DFT results

Within r2SCAN, Au at the Σ19 (116)[1-10] symmetric tilt grain boundary in bcc Mo (substituting for Mo 3.1 Å from the boundary plane, one solute atom per 0.61 nm²) (remark: this method missed its lab check) is found to have a segregation energy from a substitutional site in bulk Mo (negative if bound) of -1.00 eV.